Calculated properties

Within ωB97X-D3(BJ), the transition state of the gas-phase silylation RhCl(CO)2 + Si2H6 → Rh(SiH3)(CO)2 + SiH3Cl (singlet path) is found to have a Si···Cl separation in the nascent bond of 2.24 Å and a Si–Cl Mayer bond order (forming bond) of 0.73.
Within ωB97X-D3(BJ), the gas-phase oxidative addition CoCp(CO) + SiH2Cl2 → Co(SiH2Cl)CpCl(CO) is found to have a r_Si–Cl (broken bond, product geometry) of 2.65 Å, a Mayer bond order between the formerly bonded Si and Cl atoms in the product of 0.23, an interatomic distance R(Co-Si) of the newly created bond in the product of 2.22 Å, a product Mayer bond order for the newly created Co–Si bond of 0.74, an interatomic distance R(Co-Cl) of the newly created bond in the product of 2.20 Å and a product Mayer bond order for the newly created Co–Cl bond of 0.83.
Within ωB97X-D3(BJ), the saddle point of the gas-phase HCl + SiH(OSiH3)3 → H2 + SiCl(OSiH3)3 reaction (singlet path; second reactant: a molecular model of a hydride; surface modeled: silica) is found to have a Si···Cl separation in the nascent bond of 2.64 Å and a Si–Cl Mayer bond order (forming bond) of 0.46.
the gas-phase ligand exchange Ni(tmeda)Cl2 + Si2H6 → NiH(tmeda)Cl + SiH3SiH2Cl (tmeda: tetramethylethylenediamine) was studied in ωB97X-D3(BJ), where its length of the newly formed Si–Cl bond in the second product equals 2.06 Å, its Mayer bond order between the newly bonded Si and Cl atoms in the second product equals 1.11 and its q_Hirshfeld(Si) at the reaction site in the second product equals 0.25 e.
gas-phase abstraction from SiH2Cl2 by SiCl3 to form SiH2Cl and SiCl4 was studied in ωB97X-D3(BJ), where its Si–Cl bond distance (reacting bond, first reactant) equals 2.04 Å, its Mayer bond order (MBO) of the reactive Si–Cl bond in the first reactant equals 1.18 and its Hirshfeld stockholder charge of the first reactant's silicon atom equals 0.35 e.
Within ωB97X-D3(BJ), the transition state for the gas-phase silylation reaction SiHCl3 + Si2Cl6 → SiHCl2SiCl3 + SiCl4 (along the singlet reaction coordinate) is found to have a Si···Cl separation in the nascent bond of 2.18 Å and a Si–Cl Mayer bond order (forming bond) of 0.80.
the intermediate in the aqueous cleavage of the Si-Cl bond of Si(OH)3-Cl by water (3 further explicit waters, in pure water, associative path; at this point: adduct) was studied in B3LYP-D4/C-PCM, where its internuclear distance of the scissile Si–Cl bond to the leaving group equals 2.428 Å.
the abstraction SiH3Cl(g) + H(g) → SiH3(g) + HCl(g) was studied in ωB97X-D3(BJ), where its Si–Cl bond distance (reacting bond, first reactant) equals 2.05 Å, its Mayer bond order (MBO) of the reactive Si–Cl bond in the first reactant equals 1.13 and its Hirshfeld stockholder charge of the first reactant's silicon atom equals 0.34 e.